Computed values

Q: What does r²SCAN+rVV10 give for an O atom (bonded to Mo) of intact adsorbed MoO2Cl2 on amorphous Ta$_{2}$O$_{5}$ surface at a coverage of 4.7 OH per nm² (adsorbed at a surface density of 0.79 × 10¹⁴ per cm²) (remark: one small patch, and a learned potential made the glass; the surface is metastable, as it has a lower form)?
A: The interatomic distance between bonded O and Mo atoms is 1.66 Å and the height above the topmost non-hydrogen atom of the adsorbate-free surface is 0.6 Å.